Simulation summary

an O vacancy near the interface of nitrided SiO2 on Si(001), 2.7 Å into the amorphous SiO2 from interface 1, at a site bonded to 2 Si
functional: HSE06 hybrid DFT
remark: one site in one model; one charge is only metastable; this method missed its lab check
Fermi level above the amorphous SiO2 VBM at which charge states +2 and 0 have equal formation energy: 2.40 eV
E_c − E(+2/0), amorphous SiO2: 5.07 eV
trap energy E_T − E_V for the +1/0 transition, referenced to the Si valence band: -1.59 eV
CTL (+1/0) depth below the Si CBM: 2.72 eV
Fermi level above the amorphous SiO2 VBM at which charge states +1 and 0 have equal formation energy: 2.21 eV
E_c − E(+1/0), amorphous SiO2: 5.26 eV

missing Ge atom close to the SiO2/Ge(001) heterointerface, 2.0 Å into the Ge from interface 1, at a site bonded to 4 Ge
functional: HSE06 hybrid DFT
remark: one site in one model; a metastable level; not converged with the cell's size; this method missed its lab check
Fermi level above the amorphous SiO2 VBM at which charge states -1 and -2 have equal formation energy: 3.49 eV
E_c − E(-1/-2), amorphous SiO2: 3.99 eV

Si vacancy near the interface of nitrided SiO2 on the polar faces of 4H-SiC, 3.8 Å into the 4H-SiC from interface 2, the C face, (000-1), of 4H-SiC against nitrided SiO2, at a site bonded to 4 C
functional: HSE06 hybrid DFT
remark: one site in one model; this method missed its lab check
Fermi level above the amorphous SiO2 VBM at which charge states -2 and -3 have equal formation energy: 5.14 eV
E_c − E(-2/-3), amorphous SiO2: 2.33 eV